First-principles data

Formula; Symmetry; Case; Method; Remark; Result; lab value
monoclinic BiNaBaS3; P21/m; -; PBEsol; -; hole mass (harmonic mean over directions) 0.922 m_e; -
orthorhombic AlNi6Co5; Immm; -; r²SCAN; -; bulk modulus 207 GPa; -
tetragonal beryllium oxide (BeO); P42/mnm; uniaxial strain ε = -2% along [100]; HSE06; -; calculated band gap 9.25 eV; unstrained BeO (P63mc): band gap = 10.59 eV (ground-state structure, not zinc-blende)
tetragonal Cu2La3O7; I4/mmm; -; PBEsol; -; volume 12.3 Å³ per atom; -
tetragonal HfCa2O4; I4/mmm; -; vdW-DF3-opt2; -; volume 14.1 Å³ per atom; -
rhombohedral C4F6; R-3m; under an applied pressure of 4.5 GPa; r²SCAN+D3(BJ); doubtful; electron effective mass 3.42 electron masses; -
CdSb2; I4122; -; r²SCAN; -; "lattice constant a 8.712 Å; lattice constant c 5.076 Å; density 6.136 g/cm³; mean distance to the nearest neighbour 2.865 Å; shortest distance from Cd to another atom 2.918 Å"; -
triclinic C12H12N2Te2; P-1; under an applied pressure of 4 GPa; r²SCAN+D3(BJ); -; hole mass (harmonic mean over directions) 0.803 m_e; -